Calculated properties

When Cr3Si-type Nb₃Al(211) is calculated with r2SCAN+rVV10, the E_vac − EF is 4.00 eV.

When Mg₇Cd₈GeSe₈S₈ in Cm, #8 is calculated with HSEsol, the computed band-gap energy (incl. SOC) is 2.18 eV, the ρ_calc is 4.17 g/cc and the formation energy with respect to competing phases is 87 meV per atom.

When the neutral point defect Vac_Sc in perovskite LaScO₃ is calculated with r2SCAN, the total magnetic moment change ΔM upon vacancy formation is 1 μB.

When wolframite-type ZnWO₄ is calculated with HSE06 (on a learned potential's structures, which DFT didn't relax again where its forces were small, with any size correction from that potential's own relaxations, and in HSE06's lattice) (remark: here with no correction for the supercell's size), the activation energy for oxygen migration by the vacancy mechanism along the most favourable path, calculated with HSE06 is 1.06 eV.